Calculated properties

r²SCAN predicts that an O atom (bonded to 1 In, 1 Ga and 1 Zn; 3.60 Å from the defect) at an O vacancy (charge 0; the missing O was bonded to 1 In and 3 Zn; nearest metals Zn at 1.8 Å, In at 1.9 Å, Zn at 2.3 Å and Zn at 2.7 Å) in amorphous InGaZnO4 of low density (5.24 g/cm³) (remark: not checked against measurements; a learned potential made the glass; with the core hole its sign may differ) has an initial-state O 1s binding-energy shift (relative to its element's mean in the defect-free film) of -0.78 eV and an initial-state O 1s binding-energy shift (relative to the same atom without the defect) of -0.24 eV.